Calculated properties

| Formula | Symmetry | Method | Result |
|---|---|---|---|
| MnPtCu₄ | C2/m, no. 12 | r2SCAN | mean Bader charge on manganese atoms 0.80 e; mean Bader charge on platinum atoms -0.88 e; mean Bader charge on copper atoms 0.02 e |
| FeF3 | Pm-3m | r2SCAN+U | mean Bader charge on iron atoms 2.19 e; mean Bader charge on fluorine atoms -0.73 e |
| Y₂FeAlO₆ | P2₁/c, no. 14 | r2SCAN+U | mean Bader charge on yttrium atoms 2.24 e; mean Bader charge on iron atoms 1.90 e; mean Bader charge on aluminum atoms 2.59 e; mean Bader charge on oxygen atoms -1.49 e |
| Pd2RhTe6 | C2/m | r2SCAN+rVV10 | mean Bader charge on palladium atoms -0.17 e; mean Bader charge on rhodium atoms -0.20 e; mean Bader charge on tellurium atoms 0.09 e |